{"formula": "Mg6PdSn2", "sg": "P-62m", "xc": "r2SCAN", "reflectivity for light of wavelength 450 nm [%]": 66, "reflectivity for light of wavelength 550 nm [%]": 71, "reflectivity for light of wavelength 633 nm [%]": 70, "reflectivity for light of wavelength 650 nm [%]": 69}